Simulation summary

DFT (r2SCAN) run on ZnTe (F-43m), -0.5% biaxial strain in the (001) plane finished: energy relative to the unstrained cell = 0.309 meV/atom, mean in-plane stress, positive in tension = -0.349 GPa
optPBE-vdW run on HfO2 (Pca21), +0.5% uniaxial strain along [100] finished: energy relative to the unstrained cell = 0.224 meV/atom, uniaxial stress, positive in tension = 1.509 GPa
DFT (r2SCAN) run on trigonal indium gallium aluminum arsenide (InGaAlAs₃) (P3m1), +3% strain applied along the [0001] axis finished: energy relative to the unstrained cell = 8.410 meV/atom, uniaxial stress, positive in tension = 3.676 GPa
DFT (PBEsol) run on cubic calcium difluoride, -2% strain applied along the [110] axis finished: energy relative to the unstrained cell = 1.655 meV/atom, uniaxial stress, positive in tension = -2.002 GPa